Simulation summary

Heusler TiFe2Sn in Fm-3m, (110) surface, 6.3 Å film
functional: WC
remark: doubtful: it includes the strain energy of another functional's geometry
surface energy: 2.31 J/m²

Ni2PdSb4 (nickel palladium antimonide) in No. 12, (001) surface plane, 15.9 Å thick film
functional: PBEsol
surface energy: 0.63 J/m²